DFT results

Task: estimate the r²SCAN+rVV10 result for Ga₄Se₄TeS (C2/m, #12).
Answer: avg. NN distance at the Ga site (6 neighbors) 2.684 Å

Q: What does r2SCAN give for GeGa₂S₄ (C2/m, #12)?
A: The avg. NN distance at the Ga site (6 neighbors) is 2.513 Å.

Q: What does HSE06 give for Y₃ScGa₄O₁₂ (Pm, #6)?
A: The avg. NN distance at the Ga site (6 neighbors) is 1.987 Å.

Q: What does HSE06 give for Ca₂LaGaCu₂Se₆ (Pm, #6)?
A: The avg. NN distance at the Ga site (6 neighbors) is 2.685 Å.